DFT results

DFT (PBEsol) run on Ti3C2N in P-3m1, trigonal, on the lattice of Zr3C2N finished: c-axis resistivity–mean free path product = 24.40 10⁻¹⁶ Ω m²
PET-MAD-S 1.6+D3(BJ) (machine-learned potential) run on ordered Mg0.25Hg0.25Zn0.5S in R3m, rhombohedral, +2.4% biaxial strain in the (0001) plane, other dimensions held finished: lowest zone-center optical phonon frequency (negative if imaginary) = 30.44 1/cm